GGA-PBE gives rock-salt scandium nitride [Fm-3m] (+2% equibiaxial strain in (111)) a strain-induced change in total energy of 12.61 meV per atom and an average in-plane stress (tensile positive) of 8.725 GPa. GGA-PBEsol gives HgPbSeTe [P4/mmm] (pressurized to 2 GPa) a unit-cell parameter a of 4.319 Å, a c lattice constant of 5.849 Å, a calculated density of 9.350 g/cm³, a ⟨dNN⟩ of 2.924 Å, a shortest Hg–neighbor distance in the first coordination shell of 2.924 Å and a longest Hg bond length in the first coordination shell of 3.054 Å.